With r²SCAN, we obtain for ordered AlP0.4As0.6 (I-4m2) (at 1 GPa) a median energy of the optical transitions of 5.098 eV.

With PBEsol+DMFT, we obtain for HfTiVTe6 (P3m1) (+1.6% biaxial strain in the (0001) plane) a largest lasting moment of a d shell in the paramagnet of 1.616 μB, a largest instantaneous moment of a d shell of 2.325 μB and a mass enhancement of the quasiparticles of 2.395.

With r²SCAN, we obtain for ZrAlMoN3 (I4mm) a volume of 10.3 Å³/atom.

Calculations on HfRhIn5 (P4/mmm) (at 2 GPa) with r²SCAN yield a density of states within about 0.2 eV of the Fermi level of 0.370 states/eV per atom.

With r²SCAN+rVV10, we obtain for CaAg2S2 (P-3m1) an electron effective mass of 0.20 m_e.

With WC, we obtain for Ge6Se5Te (C2/m) a volume of 23.3 Å³/atom.

Calculations on YPd2P2 (P4/nmm) with PET-OMat-S (machine-learned potential) (remark: without LO-TO splitting) yield a highest zone-center phonon of 364 cm-1.

With optPBE-vdW, we obtain for IrCuZn6 (Pmm2) a density of states within about 0.2 eV of the Fermi level of 0.319 states/eV per atom.

Calculations on ordered Ga0.2Al0.8N (I-4) (+2% uniaxial strain along [110]) with GGA-PBEsol yield an energy relative to the unstrained cell of 3.173 meV/atom and a uniaxial stress, positive in tension of 4.880 GPa.

With BLYP, we obtain for Ti2AlN MAX phase (-1.5% biaxial strain in the (11-20) plane) a density of states within about 0.2 eV of the Fermi level of 0.464 states/eV per atom.

With LDA, we obtain for Ir2Cu3Al3 (P3m1) (+1% biaxial strain in the (0001) plane) a density of states within about 0.2 eV of the Fermi level of 0.309 states/eV per atom.

With r²SCAN, we obtain for In3AlP2Sb2 (Amm2) a density of 4.896 g/cm³, a mean distance to the nearest neighbour of 2.558 Å, a lattice constant a of 8.688 Å, a lattice constant b of 8.673 Å and a lattice constant c of 12.19 Å.